Task: estimate the transition-state theory on optB88-vdW//r2SCAN+rVV10 result for the reaction [C6H6N]* + Hf(MeCp)2Me2 → Me* + [C6H6N]Hf(MeCp)2Me* (Hf(MeCp)2Me2 = dimethylbis(methylcyclopentadienyl)hafnium) at a full inhibitor layer of aniline (bound by aniline → C6H6N* + ½ H2; 1.9 per nm²) on bare ruthenium(0001) (in-plane cell area 1.57 nm², pressure of the gas 10 Pa) (remark: not checked against measurements; an unconfirmed saddle; the product can fall back, so it assumes a further step that takes 1 s; with estimated vibrations).
Answer: log10(r_net / s⁻¹) per site at 150 °C, competing reactions neglected 3.9, log10(r_net / s⁻¹) per site at 250 °C, competing reactions neglected 0.6 and log10(r_net / s⁻¹) per site at 350 °C, competing reactions neglected -1.9

Q: What does transition-state theory on rev-vdW-DF2//r2SCAN+rVV10 give for the reaction Hf(MeCp)2Me2 → Hf(MeCp)2Me* + Me* (Hf(MeCp)2Me2 = dimethylbis(methylcyclopentadienyl)hafnium) on bare TiN(100) (1.78 nm² cell, gas at 10 Pa) (remark: this method missed its lab check on sticking probabilities; from a constrained structure, not a true saddle; its electronic state is in doubt; the product can fall back, so it assumes a further step that takes 1 s; with estimated vibrations)?
A: The log10(r_net / s⁻¹) per site at 150 °C, competing reactions neglected is -8.6, the log10(r_net / s⁻¹) per site at 250 °C, competing reactions neglected is -10.0, the log10(r_net / s⁻¹) per site at 350 °C, competing reactions neglected is -10.9 and the log10(r_net / s⁻¹) per site at 450 °C, competing reactions neglected is -11.5.

Task: estimate the transition-state theory on r2SCAN+rVV10 result for the reaction MoF6 → MoF6* (between the inhibitors) at a full inhibitor layer of trimethoxy(propyl)silane (bound by Si(nPr)(OMe)3 → SiC5H13O2* + CH2O* + ½ H2; 2.0 per nm²) on bare molybdenum(110) (in-plane cell area 1.54 nm², pressure of the gas 10 Pa) (remark: not checked against measurements; from a constrained structure, not a true saddle; other bonds change too; the adsorbed precursor is ionized, so this holds only at about one per cell; the top may be a constrained point on the way into the layer; with estimated vibrations).
Answer: log10(r_net / s⁻¹) per site at 250 °C, competing reactions neglected 4.2, log10(r_net / s⁻¹) per site at 400 °C, competing reactions neglected 4.1 and log10(r_net / s⁻¹) per site at 550 °C, competing reactions neglected 4.1

Task: estimate the transition-state theory on r2SCAN+rVV10 result for the reaction Mo(PhEt)2 → Mo(PhEt)* + PhEt (Mo(PhEt)2 = bis(ethylbenzene)molybdenum) on low-cristobalite SiO2(101) carrying 4.9 Si-H moieties per nm² (in-plane cell area 1.63 nm², pressure of the gas 10 Pa) (remark: this method missed its lab check on sticking probabilities; a lower path may exist; from a constrained structure, not a true saddle; with estimated vibrations).
Answer: log10(r_net / s⁻¹) per site at 150 °C, competing reactions neglected -24.1, log10(r_net / s⁻¹) per site at 250 °C, competing reactions neglected -19.6, log10(r_net / s⁻¹) per site at 350 °C, competing reactions neglected -16.5 and log10(r_net / s⁻¹) per site at 450 °C, competing reactions neglected -14.2

Task: estimate the transition-state theory on r2SCAN+rVV10 result for the reaction [C6H6N]* + Ru(tmm)(CO)3 → [C6H6N]Ru(tmm)(CO)2* + CO (Ru(tmm)(CO)3 = tricarbonyl(trimethylenemethane)ruthenium) at a full inhibitor layer of aniline (bound by aniline → C6H6N* + H*; 1.7 per nm²) on bare amorphous HfO2 substrate (in-plane cell area 1.19 nm², pressure of the gas 10 Pa) (remark: not checked against measurements; an unconfirmed saddle; one patch of a glass that a learned potential made; with estimated vibrations).
Answer: log10(r_net / s⁻¹) per site at 150 °C, competing reactions neglected -19.4, log10(r_net / s⁻¹) per site at 250 °C, competing reactions neglected -15.9 and log10(r_net / s⁻¹) per site at 350 °C, competing reactions neglected -13.5

Task: estimate the transition-state theory on r2SCAN+rVV10 result for the reaction Ru(tmm)(CO)3 → Ru(tmm)(CO)2* + CO (Ru(tmm)(CO)3 = tricarbonyl(trimethylenemethane)ruthenium) at a full inhibitor layer of (dimethylamino)trimethylsilane (bound by SiMe3(NMe2) + H* → SiC3H9* + C2H7N; 3.4 per nm²) on 2×1 reconstruction of Si(100) with one OH and one H coadsorbed on each dimer and OH at the same end of every dimer in a row (in-plane cell area 1.18 nm², pressure of the gas 10 Pa) (remark: not checked against measurements; a surface atom is drawn up, over an unknown barrier; from a constrained structure, not a true saddle; its electronic state is in doubt; other bonds change too; the final products' energy is unknown; with estimated vibrations).
Answer: log10(r_net / s⁻¹) per site at 150 °C, competing reactions neglected -65.6, log10(r_net / s⁻¹) per site at 250 °C, competing reactions neglected -53.2 and log10(r_net / s⁻¹) per site at 350 °C, competing reactions neglected -44.7

Task: estimate the transition-state theory on rev-vdW-DF2//r2SCAN+rVV10 result for the reaction acetone → acetone* (bound by its C and its O, with one of the surface's OH pulled off it and onto the C in the product's settled form) on amorphous Al2O3 with 7.2×10¹⁴ OH/cm² (in-plane cell area 1.11 nm², pressure of the gas 10 Pa) (remark: this method missed its lab check on sticking probabilities; a lower path may exist; includes a surface proton's move; one patch of a glass that a learned potential made; the product can fall back, so it assumes a further step that takes 1 s; the slab has a lower form).
Answer: log10(r_net / s⁻¹) per site at 150 °C, competing reactions neglected -8.6, log10(r_net / s⁻¹) per site at 250 °C, competing reactions neglected -9.9, log10(r_net / s⁻¹) per site at 350 °C, competing reactions neglected -10.8 and log10(r_net / s⁻¹) per site at 450 °C, competing reactions neglected -11.4

Q: What does transition-state theory on optB88-vdW//r2SCAN+rVV10 give for the reaction MoO2Cl2 → MoO2Cl* + Cl* (opening one of the surface's Si-Ge bonds) on Si0.5Ge0.5(100) whose mixed Si-Ge dimers bear OH on Si and H on Ge, on alternating sides of the row (in-plane cell area 1.22 nm², pressure of the gas 10 Pa) (remark: r2SCAN+rVV10 missed its lab check on sticking probabilities; a lower, reacted state exists; a structure isn't fully relaxed; its electronic state is in doubt; one random arrangement of the alloy; other bonds change too; the product can fall back, so it assumes a further step that takes 1 s; with estimated vibrations)?
A: The log10(r_net / s⁻¹) per site at 150 °C, competing reactions neglected is -2.9, the log10(r_net / s⁻¹) per site at 250 °C, competing reactions neglected is -5.0, the log10(r_net / s⁻¹) per site at 350 °C, competing reactions neglected is -6.5 and the log10(r_net / s⁻¹) per site at 450 °C, competing reactions neglected is -7.5.

Task: estimate the transition-state theory on optB88-vdW//r2SCAN+rVV10 result for the reaction O-H* + HfCl4 → O-HfCl3* + HCl at a full inhibitor layer of (dimethylamino)trimethylsilane (bound by SiMe3(NMe2) + H* → SiC3H9* + C2H7N; 2.3 per nm²), less one molecule per cell, on hydroxylated rutile SnO2(110) surface, terminal OH density 4.7 nm⁻² and bridging OH density 4.7 nm⁻² (in-plane cell area 1.29 nm², pressure of the gas 10 Pa) (remark: not checked against measurements; an unconfirmed saddle; sensitive to the slab's thickness; with estimated vibrations).
Answer: log10(r_net / s⁻¹) per site at 150 °C, competing reactions neglected 3.6, log10(r_net / s⁻¹) per site at 250 °C, competing reactions neglected 4.1 and log10(r_net / s⁻¹) per site at 350 °C, competing reactions neglected 4.1

Q: What does transition-state theory on rev-vdW-DF2//r2SCAN+rVV10 give for the reaction Mo(cht)(CO)3 → C10H7MoO3* + H* (by C-H scission; Mo(cht)(CO)3 = tricarbonyl(cycloheptatriene)molybdenum) at a full inhibitor layer of butanal (bound by butanal → C4H7O* + ½ H2; 4.0 per nm²) on bare tungsten(110) (in-plane cell area 1.48 nm², pressure of the gas 10 Pa) (remark: not checked against measurements; a product has no bond to the surface, and might desorb; with estimated vibrations)?
A: The log10(r_net / s⁻¹) per site at 150 °C, competing reactions neglected is -28.8, the log10(r_net / s⁻¹) per site at 250 °C, competing reactions neglected is -24.2 and the log10(r_net / s⁻¹) per site at 350 °C, competing reactions neglected is -21.0.

Task: estimate the transition-state theory on HSE06-D3(BJ)//r2SCAN+rVV10 result for the reaction Ru(acac)(CO)2* + H2 → RuH(CO)2* + Hacac on β-Si3N4(0001) with 6.0 OH and 6.0 NH per nm², carrying the product of O-H* + Ru(acac)2(CO)2 → O-Ru(acac)(CO)2* + Hacac (in-plane cell area 1.50 nm², pressure of the gas 10 Pa) (remark: not checked against measurements; the precursor's own reaction is doubtful; the slab has a lower form).
Answer: log10(r_net / s⁻¹) per site at 150 °C, competing reactions neglected -1.4, log10(r_net / s⁻¹) per site at 250 °C, competing reactions neglected -0.7, log10(r_net / s⁻¹) per site at 350 °C, competing reactions neglected -0.2 and log10(r_net / s⁻¹) per site at 450 °C, competing reactions neglected 0.1

Q: What does transition-state theory on optB88-vdW//r2SCAN+rVV10 give for the reaction Ir(MeCp)(chd) → C12H14Ir* + H* (by C-H scission; Ir(MeCp)(chd) = (1,3-cyclohexadiene)(methylcyclopentadienyl)iridium) on bare copper(111) (in-plane cell area 0.88 nm², pressure of the gas 10 Pa) (remark: r2SCAN+rVV10 missed its lab check on sticking probabilities; assumes that the H is carried off; with estimated vibrations)?
A: The log10(r_net / s⁻¹) per site at 150 °C, competing reactions neglected is -3.7, the log10(r_net / s⁻¹) per site at 250 °C, competing reactions neglected is -3.2, the log10(r_net / s⁻¹) per site at 350 °C, competing reactions neglected is -2.8 and the log10(r_net / s⁻¹) per site at 450 °C, competing reactions neglected is -2.5.

Task: estimate the transition-state theory on r2SCAN+rVV10 result for the reaction HfCp(NMe2)3 → Hf(NMe2)3* + C5H5* (HfCp(NMe2)3 = (cyclopentadienyl)tris(dimethylamido)hafnium) on NiAl (110), bare (in-plane cell area 0.92 nm², pressure of the gas 10 Pa) (remark: this method missed its lab check on sticking probabilities; a lower path may exist; crowded by its periodic images; with estimated vibrations).
Answer: log10(r_net / s⁻¹) per site at 150 °C, competing reactions neglected -13.8, log10(r_net / s⁻¹) per site at 250 °C, competing reactions neglected -12.4, log10(r_net / s⁻¹) per site at 350 °C, competing reactions neglected -11.3 and log10(r_net / s⁻¹) per site at 450 °C, competing reactions neglected -10.7

Q: What does transition-state theory on rev-vdW-DF2//r2SCAN+rVV10 give for the reaction O-H* + Ru(EtCp)(dmpd) → O-Ru(EtCp)* + Hdmpd (Ru(EtCp)(dmpd) = (2,4-dimethylpentadienyl)(ethylcyclopentadienyl)ruthenium) on amorphous Ta2O5 with 4.7×10¹⁴ OH/cm² (in-plane cell area 1.27 nm², pressure of the gas 10 Pa) (remark: this method missed its lab check on sticking probabilities; a lower path may exist; one patch of a glass that a learned potential made; the product can fall back, so it assumes a further step that takes 1 s; the saddle may be that of another motion; the slab has a lower form)?
A: The log10(r_net / s⁻¹) per site at 250 °C, competing reactions neglected is -5.2, the log10(r_net / s⁻¹) per site at 350 °C, competing reactions neglected is -3.5 and the log10(r_net / s⁻¹) per site at 450 °C, competing reactions neglected is -2.3.